Simulation summary

Pt2Ni3Al5 [C2/m] | r2SCAN+SOC | density of states within about 0.2 eV of the Fermi level 0.377 states/eV per atom
CsRbAs2O5 [P1] | r²SCAN | hole mass (harmonic mean over directions) 3.873 m_e
ZnMnAsO [P4/nmm], magnetic configuration: parallel | PBEsol | lattice constant a 3.898 Å | lattice constant c 9.076 Å | density 5.086 g/cm³ | mean distance to the nearest neighbour 2.249 Å
Mg2PtPd3 [Cmmm], under biaxial strain of +2.25% in the (001) plane | PET-OMat-S (machine-learned potential) | volume 16.0 Å³/atom
Nb8AlCr3Mo4 [Pm-3m] | r²SCAN | reflectance at 589 nm 58.05 % | refractive index at 589 nm 3.871 | extinction coefficient at 589 nm 3.631 | refractive index at 193 nm 0.973 | extinction coefficient at 193 nm 2.925
Ba3ScTi2O9 [P-3m1] | PBEsol | volume 13.1 Å³/atom
Ti2Mn3Au [P63/mmc] | PBEsol | volume 13.3 Å³/atom
high-pressure clinoenstatite (MgSiO3) [C2/c], applied [001]–[010] shear of +5.4% | TASK | mean electron mass 0.46 m_e
Hf3VNi4 [P4/mmm] | LDA | density of states within about 0.2 eV of the Fermi level 1.098 states/eV per atom | largest spin moment on one atom 0.000 μB | spin polarisation near the Fermi level 4.95 %
Hg2Zn5Se7 [I-4m2] | Stillinger-Weber (force field) | volume 24.2 Å³/atom
SiH4 [I-43m], -1.6% biaxial strain in the (111) plane | r2SCAN+D3(BJ) (remark: doubtful) | hole mass (harmonic mean over directions) 1.308 m_e
C4H5BrN2O [P-1] | TASK | hole mass (harmonic mean over directions) 3.429 m_e
Hf2ZrTiN4 [Pmmm] | PET-OMat-S (machine-learned potential) | shear modulus (Hill average) 137.8 GPa | Young's modulus (Hill average) 349.4 GPa | Poisson's ratio (Hill average) 0.268 | longitudinal speed of sound in a polycrystal 6.549 km/s | transverse speed of sound in a polycrystal 3.690 km/s | elastic Debye temperature 544.3 K
H8NC3Cl [P2_1/c], uniaxially strained by +2.4% along [010] | DD-RSH-CAM | computed band gap 9.33 eV
Ba2GeTe3 [P-3m1] | PET-OMat-S (machine-learned potential) | elastic constant C44 27.80 GPa | Poisson's ratio (Hill average) 0.265 | longitudinal speed of sound in a polycrystal 3.289 km/s | transverse speed of sound in a polycrystal 1.859 km/s | elastic Debye temperature 182.3 K
Pb2FeTaO6 [P4/mmm], under biaxial strain of -3.6% in the (110) plane | SevenNet-0 (machine-learned potential) (remark: not the ground state) | energy relative to the unstrained cell 28.32 meV/atom | mean in-plane stress, positive in tension -10.18 GPa